At the r2SCAN+U shifted to the HSE06 gap level, NiFe(PO4)2 (space group R3) shows a refractive index n (λ → ∞) of 2.11, an ε_inf of 4.44, a refractive index at a wavelength of 589 nm of 1.87, an optical anisotropy Δn in the long-wavelength limit of 0.334, a Δn at 589 nm of 0.510 and a lowest photon energy with direct absorption coefficient α_dir ≥ 1 μm⁻¹ of 1.66 eV.
At the r2SCAN shifted to the HSE06 gap level, B4TeO8 (space group C2/c) shows a refractive index n (λ → ∞) of 1.91, an ε_inf of 3.64, a refractive index at a wavelength of 589 nm of 1.94, an optical anisotropy Δn in the long-wavelength limit of 0.132, a Δn at 589 nm of 0.145 and a reciprocal dispersive power of 42.
According to r2SCAN shifted to the HSE06 gap, AgPbSF (space group P4/nmm) has a refractive index n (λ → ∞) of 2.69, an ε_inf of 7.21, a refractive index at a wavelength of 589 nm of 3.01, an optical anisotropy Δn in the long-wavelength limit of 0.219, a Δn at 589 nm of 0.418 and a lowest photon energy with direct absorption coefficient α_dir ≥ 1 μm⁻¹ of 2.63 eV.
According to r2SCAN shifted to the HSE06 gap+SOC, K3Bi2InS6 (space group C2/m) has a refractive index n (λ → ∞) of 2.68, an ε_inf of 7.20, a refractive index at a wavelength of 589 nm of 3.11, an optical anisotropy Δn in the long-wavelength limit of 0.272, a Δn at 589 nm of 0.465 and a lowest photon energy with direct absorption coefficient α_dir ≥ 1 μm⁻¹ of 2.32 eV.
At the r2SCAN+rVV10 shifted to the HSE06 gap level, ordered Cs1.5Rb0.5Po (space group P-4m2) shows a refractive index n (λ → ∞) of 1.97, an ε_inf of 3.89, a refractive index at a wavelength of 589 nm of 2.15, an optical anisotropy Δn in the long-wavelength limit of 0.001, a Δn at 589 nm of 0.001 and a lowest photon energy with direct absorption coefficient α_dir ≥ 1 μm⁻¹ of 2.55 eV.
According to r2SCAN shifted to the HSE06 gap, ZnMnS2 (space group P3m1) has a refractive index n (λ → ∞) of 2.31, an ε_inf of 5.33, a refractive index at a wavelength of 589 nm of 2.42, an optical anisotropy Δn in the long-wavelength limit of 0.031, a Δn at 589 nm of 0.046 and a reciprocal dispersive power of 15.
At the r2SCAN+rVV10 shifted to the HSE06 gap level, C6H14N8O4 (space group P21/c) shows a refractive index n (λ → ∞) of 1.71, an ε_inf of 2.94, a refractive index at a wavelength of 589 nm of 1.75, an optical anisotropy Δn in the long-wavelength limit of 0.342, a Δn at 589 nm of 0.380 and a reciprocal dispersive power of 25.
At the r2SCAN+U shifted to the HSE06 gap level, KHg2CoO4 (space group I222) shows a refractive index n (λ → ∞) of 2.19, an ε_inf of 4.78, a refractive index at a wavelength of 589 nm of 2.35, an optical anisotropy Δn in the long-wavelength limit of 0.326, a Δn at 589 nm of 0.447 and a lowest photon energy with direct absorption coefficient α_dir ≥ 1 μm⁻¹ of 2.48 eV.